According to PBEsol, Y3PtGa3Sn2 (space group P-62m) has a density of states within about 0.2 eV of the Fermi level of 0.454 states/eV per atom, a shear modulus (Hill average) of 32.34 GPa, a Young's modulus (Hill average) of 85.09 GPa, an elastic constant C11 of 97.95 GPa, an elastic constant C12 of 66.90 GPa and an elastic constant C13 of 53.64 GPa.

At the r2SCAN level, a (100)-oriented surface of CoPd3Ni4 (space group #139) (9.2-Å-thick slab) shows a density of states within about 0.2 eV of the Fermi level of 1.022 states/eV per atom, a spin polarisation near the Fermi level of -72.80 % and a largest spin moment on one atom of 2.192 μB.

According to rev-vdW-DF2, a two-dimensional crystal of ordered PtSe1.5Te0.5 (space group #6) (3L) has a density of states within about 0.2 eV of the Fermi level of 0.234 states/eV per atom.

According to r2SCAN, a (101)-oriented surface of Ba4Ga (space group #87) (11.6-Å-thick slab) has a density of states within about 0.2 eV of the Fermi level of 1.131 states/eV per atom.

According to r2SCAN-L, a (110)-oriented surface of MoRh3Al2 (space group #123) (8.1-Å-thick slab) has a density of states within about 0.2 eV of the Fermi level of 0.626 states/eV per atom.

According to r2SCAN+SOC, Y3IrPd2Al3 (space group P-62m) has a density of states within about 0.2 eV of the Fermi level of 0.614 states/eV per atom.

According to HISS+SOC, a (110)-cut slab of TaNiGa (around 12 angstroms thick, outermost gallium swapped out for indium) has a density of states within about 0.2 eV of the Fermi level of 0.397 states/eV per atom.

According to HSE12s, the (001) surface of V2MoGe6 (space group C222) (13.2 Å film) has a density of states within about 0.2 eV of the Fermi level of 0.239 states/eV per atom, a spin polarisation near the Fermi level of -56.58 % and a largest spin moment on one atom of 2.502 μB.

At the vdW-DF-cx level, a (111)-cut slab of Pd6Zn2B (approximately 9 Å thick, indexed in the ordered unit cell, with Pt on the outermost Pd sites) (remark: doubtful) shows a density of states within about 0.2 eV of the Fermi level of 0.465 states/eV per atom.

At the PBEsol level, a (101)-oriented surface of Pt2Ni3 (space group #139) (5.3-Å-thick slab) (remark: doubtful) shows a density of states within about 0.2 eV of the Fermi level of 1.775 states/eV per atom.

According to r2SCAN, the (100) surface of Ti6Ni2N (space group C2/m) (15.1 Å film) has a density of states within about 0.2 eV of the Fermi level of 1.029 states/eV per atom.

According to PBEsol, ScZr5Ru4 (space group P4/mmm) has a density of states within about 0.2 eV of the Fermi level of 0.829 states/eV per atom, a shear modulus (Hill average) of 63.22 GPa, a Young's modulus (Hill average) of 165.6 GPa, an elastic constant C11 of 280.3 GPa, an elastic constant C12 of 99.53 GPa and an elastic constant C13 of 90.41 GPa.